Simulation summary

When the Ba3 Ge4 Pd2(110) surface in C2/m (t_film = 4.0 Å) is calculated with DFT-HSE06 (remark: doubtful: it includes the strain energy of another functional's geometry), the surface energy is 0.6 J/m2.

We ran r²SCAN+D3(BJ) on the Al1 La6 Sb2(10-10) surface in P-62m (t_film = 14.7 Å) and found that its surface energy is 1.0 J/m2.

We ran BEEF-vdW on the In8 Sr1(100) surface in I4/mmm (t_film = 14.7 Å) (remark: doubtful: it includes the strain energy of another functional's geometry) and found that its surface energy is 0.4 J/m2.

We ran DFT-r2SCAN on the (110) surface of Mg2ScZn in P4mm (8.9 Å film) and found that its surface energy is 1.0 J/m2.

We ran DFT (LDA) on the Te1 Ti1(001) surface in Pnma (t_film = 10.0 Å) and found that its surface energy is 1.2 J/m2.

We ran SevenNet-l3i5 (machine-learned potential) on the Cu5 Ni6 Ta1(001) surface in P2/m (t_film = 18.4 Å) and found that its surface energy is 1.4 J/m2.

When the Al2 Co1 Rh1(110) surface in Fm-3m (t_film = 12.3 Å) is calculated with MS-B86bl (remark: doubtful: it includes the strain energy of another functional's geometry), the surface energy is 2.2 J/m2.

When the Al3 Ge2 Sc2(100) surface in C2/m (t_film = 4.8 Å) is calculated with DFT-PBEsol, the surface energy is 1.3 J/m2.

We ran EAM (force field) on the Mo1 Ni2(11-20) surface in P6/mmm (t_film = 10.1 Å) and found that its surface energy is 1.7 J/m2.

We ran DFT-HSE06 on the Cd1 Mg1 Te5 Zn3(010) surface in Cm (t_film = 4.4 Å) and found that its surface energy is 0.2 J/m2.

We ran DFT-PBEsol on the S1 Si1 Y2(110) surface in I41/amd (t_film = 9.9 Å) and found that its surface energy is 1.5 J/m2.

When the Al6 Au1 Ge4 La2(10-11) surface in R-3m (t_film = 11.0 Å) is calculated with r²SCAN+SOC (remark: doubtful: it includes the strain energy of another functional's geometry), the surface energy is 1.1 J/m2.